First-principles data

Formula; Case; Method; Result
pair of neutral Ca and Ta atoms in vacuum; most stable electronic state found; scalar-relativistic r²SCAN; "energy of the next electron configuration found above the lowest at 0.3 Å separation 0.94 eV; energy of the next electron configuration found above the lowest at 0.35 Å separation 0.48 eV; energy of the next electron configuration found above the lowest at 0.6 Å separation 0.50 eV; energy of the next electron configuration found above the lowest at 0.7 Å separation 0.29 eV; energy of the next electron configuration found above the lowest at 0.8 Å separation 0.69 eV; energy of the next electron configuration found above the lowest at 1 Å separation 0.59 eV"
pair of neutral Hf and Pb atoms in vacuum; most stable electronic state found; scalar-relativistic r²SCAN; "energy of the next electron configuration found above the lowest at 1.8 Å separation 0.47 eV; energy of the next electron configuration found above the lowest at 2 Å separation 0.77 eV; energy of the next electron configuration found above the lowest at 2.2 Å separation 0.38 eV; energy of the next electron configuration found above the lowest at 2.4 Å separation 0.06 eV"